Computed values

Ca2LuInTe4 in Cmmm | r2SCAN meta-GGA | mean atomic volume 32.8 Å^3/atom